Hg4PoTe3 (Pm-3m, #221) / OFR2 / mean atomic volume 28.0 Å^3/atom
Pd2ZnSi2 (C2/m) / r²SCAN / cell length a 5.508 angstrom / length of lattice vector b 6.934 angstrom / c-axis lattice parameter 4.382 angstrom / density 6.945 g/cm^3 / nearest-neighbor distance averaged over all atoms 2.473 angstrom / mean separation ⟨d⟩ between palladium and its 9 closest neighbors 2.610 angstrom